Calculated properties

Arsenic-site silicon in InAs was studied in HSE06 hybrid DFT (remark: this method missed its lab check), where its q_max (stable charge states) equals 0.00 e and its minimum stable charge state equals -1 e.
Carbon-site iron in 4H-SiC (on the 2a site with 4 Si neighbours at a mean 1.89 Å) was studied in DD-RSH-CAM (remark: this method missed its lab check), where its q_max (stable charge states) equals 3 e and its minimum stable charge state equals -1 e.
Within r²SCAN with HSE06 band edges, a lithium interstitial in c-BN (remark: a lower state may be missing) is found to have a q_max (stable charge states) of 1 e and a minimum stable charge state of 0.00 e.
Within DD-RSH-CAM, germanium-site scandium in α-GeTe (remark: a further charge may be stable; this method missed its lab check) is found to have a q_max (stable charge states) of 1 e and a minimum stable charge state of 0.00 e.